Calculated properties

| Formula | Case | Method | Remark | m_loc(Y), q = +3, PAW-sphere projection [Bohr magnetons] | m_loc(Y), q = +1, PAW-sphere projection [Bohr magnetons] |
|---|---|---|---|---|---|
| orthorhombic tantalum(V) nitride | Y atom occupying a Ta lattice site, substitutional on Wyckoff letter c (multiplicity 4), nitrogen coordination number 6, mean neighbour distance 2.08 Å | DFT (r2SCAN) | this charge state isn't settled | 0.07 | 0.00 |